| Formula | Space group | Functional | Result |
|---|---|---|---|
| La2Ir2Cu | Immm | DFT-r2SCAN | second-order elastic constant C44 10.3 GPa; second-order elastic constant C55 15.9 GPa; second-order elastic constant C66 24.2 GPa |
| triclinic MnBO3 | P-1, no. 2 | r2SCAN+U | second-order elastic constant C44 96.4 GPa; second-order elastic constant C55 108 GPa; second-order elastic constant C66 57.6 GPa; second-order elastic constant C14 -14.7 GPa; second-order elastic constant C15 -15.8 GPa; second-order elastic constant C16 -13.8 GPa |
| monoclinic Sr2Mg2Ga | C2/c, no. 15 | DFT-r2SCAN | modulus of the magnesium nuclear quadrupole coupling e²Qq/h 4.74 MHz; highest-frequency Mg NQR line 1.33 MHz; principal EFG component Vzz at the Ga site -2.43 ×10²¹ V/m²; asymmetry parameter η of the Ga EFG tensor 0.19; modulus of the gallium nuclear quadrupole coupling e²Qq/h 10.1 MHz; highest-frequency Ga NQR line 5.06 MHz |
| rhombohedral BaMo6Te8 | R-3, no. 148 | r2SCAN+rVV10 | N_5d(EF) of Ba in states/(eV·Ba atom) 0.10; N_4d(EF) of Mo in states/(eV·Mo atom) 0.55; N_5s(EF) of Te in states/(eV·Te atom) 0.009; N_5p(EF) of Te in states/(eV·Te atom) 0.32 |
| tetragonal MnNi2PdN | P4/mmm, no. 123 | DFT-r2SCAN | N(EF) 0.57 per eV per atom |
| triclinic SrMg2(AsO4)2 | P-1, no. 2 | DFT-r2SCAN | mean atoms-in-molecules (AIM) charge on Sr 1.70 e; mean atoms-in-molecules (AIM) charge on Mg 1.77 e; mean atoms-in-molecules (AIM) charge on As 2.82 e; mean atoms-in-molecules (AIM) charge on O -1.36 e |
| orthorhombic Ba2BiSbTe5 | Cmc21, no. 36 | r2SCAN+rVV10 | 5p-projected electron count per Ba site in the occupied bands 6.0; occupied Ba 5p band centre relative to EF -14.18 eV; 6s-projected electron count per Bi site in the occupied bands 2.0; occupied Bi 6s band centre relative to EF -11.77 eV; 6p-projected electron count per Bi site in the occupied bands 2.5; 5s-projected electron count per Sb site in the occupied bands 1.9 |
| MgMnNi4 | F-43m | DFT-r2SCAN | magnetisation μ0M 0.95 T; spin polarization of the density of states at the Fermi level -56 % |